We ran DFT (LDA) on Ca substituting for Mg (2-fold site) in BaMg5Au2 (space group Immm) (1 in 20) (remark: doubtful: it includes the strain energy of another functional's geometry) and found that its substitution energy E_sub is 0.1 eV. When the (110) ZnAuPdMg surface (space group F-43m, #216) (6.6-Å-thick slab) is calculated with DFT-r2SCAN, the near-Fermi-level density of states (DOS, window half-width ≈ 0.2 eV) is 0.373 states/eV per atom. We ran DFT-PBEsol on the (100) SnKH surface (space group Ama2, #40) (7.0-Å-thick slab) and found that its ionization potential is 2.6 eV. We ran DFT-PBEsol on the (010) Al6MoNb surface (space group C2/m, #12) (3.9-Å-thick slab) and found that its surface energy per unit area is 2.1 J/m². We ran MS2 on a Sb_Sn center in SnSeTe (space group Pnma, #62) (substituted fraction x = 1/8) and found that its near-Fermi-level density of states (DOS, window half-width ≈ 0.4 eV) is 0.278 states/eV per atom. When AlCuCoTa (space group F-43m, #216) is calculated with MACE-MPA-0 (machine-learned potential) (remark: without LO-TO splitting), the top zone-centre optical mode is 282 1/cm. When HgZn5S6 (space group P1, #1) is calculated with DFT (LDA), the electron band mass is 0.14 m₀. When the (100) SnAlS2 surface (space group I4/mcm, #140) (3.9-Å-thick slab) is calculated with DFT-r2SCAN, the work function φ is 5.0 eV. We ran AM05 on a Sb_Se center (site 2 of 2) in Zn8S3Se2Te3 (space group Pm, #6) (substituted fraction x = 1/4) (remark: doubtful: it includes the strain energy of another functional's geometry) and found that its substitution energy E_sub is 1.9 eV. We ran DFT-HSE06 on the (100) CaBaSi surface (space group Pnma, #62) (16.9-Å-thick slab) and found that its calculated band-gap energy is 0.2 eV. When the (110) Zn2Ni3Ti surface (space group P4/mmm, #123) (7.7-Å-thick slab) is calculated with DFT-PBEsol, the surface energy per unit area is 1.9 J/m². When V substituting for Mn in MnPdTe (space group R3m) (1 in 8) is calculated with DFT-r2SCAN, the near-Fermi-level density of states (DOS, window half-width ≈ 0.4 eV) is 0.155 states/eV per atom, the degree of spin polarisation around EF is -52.16 %, the net magnetic moment of the simulation cell (spin only) is 1.992 Bohr magnetons and the maximum atom-resolved spin moment is 4.308 Bohr magnetons. When nine-layer rhombohedral RuBaO3 is calculated with HSE12s, the near-Fermi-level density of states (DOS, window half-width ≈ 0.4 eV) is 0.354 states/eV per atom. We ran DFT (LDA) on the (11-20) hexagonal USi2 surface (10.0-Å-thick slab) and found that its work function φ is 4.0 eV. Experiment gives USi2 (phase not stated) a work function of 3 eV (thermionic emission). When the (10-10) Al3In2RhY3 surface (space group P-62m, #189) (6.2-Å-thick slab) is calculated with HSE12, the calculated band-gap energy is 0.0 eV. We ran PBEsol+DMFT on an Ir_Ru center in Al5Ni2CoRu2 (space group P4/mmm, #123) (substituted fraction x = 1/8) and found that its largest paramagnetic-state d-shell local moment at long times is 0.289 Bohr magnetons and its max. instantaneous d moment is 1.365 Bohr magnetons. When the (001) pyrite-type GeN2 surface (7.0-Å-thick slab) is calculated with MACE-MPA-0+D3(BJ) (machine-learned potential), the surface energy per unit area is 1.3 J/m². We ran DFT-r2SCAN on a Bi_Si center (next to 3 Ge and 1 Sn) in Sn5Ge4Si3 (space group P3m1, #156) (substituted fraction x = 1/9) and found that its lattice parameter a is 4.256 Å, its cell parameter along the c axis is 21.08 Å, its average distance from the dopant site to its 4 nearest neighbors is 2.886 Å and its relative variation of the volume per atom is 2.127 %. When a neutral C interstitial in Ca2RhPt3Ga4 (space group P-4m2) (30-atom cell, from the pure elements) is calculated with r2SCAN+D3(BJ), the ΔEf is 3.0 eV. We ran DFT-HSE06 on an Ag_Pt center (10-fold site) in Pt2MoSi3 (space group Pmc21, #26) (substituted fraction x = 1/8) and found that its near-Fermi-level density of states (DOS, window half-width ≈ 0.4 eV) is 0.197 states/eV per atom. When an As_Te center (site 1 of 5) in ZnCd2Mg2Te5 (space group Cm, #8) (substituted fraction x = 1/15) is calculated with DFT-r2SCAN, the lattice parameter a is 7.827 Å, the unit-cell parameter b is 4.523 Å, the cell parameter along the c axis is 18.71 Å, the average distance from the dopant site to its 4 nearest neighbors is 2.560 Å and the relative variation of the volume per atom is -1.696 %. We ran DFT-HSE06 on the (100) surface of KNaCdSnS4 (space group I-4) (10.5 Å film) and found that its average nearest-neighbor distance ⟨dNN⟩ is 2.551 Å, its height difference between the highest and lowest nuclei in the film is 9.753 Å and its minimum distance between any two atoms is 2.316 Å. We ran HSE06+D3(BJ) on BiSb5Se6Te3 (space group Cm, #8) and found that its electron band mass is 0.12 m₀. When K2MoCl4Br2 (space group C2/m) is calculated with DFT-HSE06, the E_f is -1.5 eV/atom.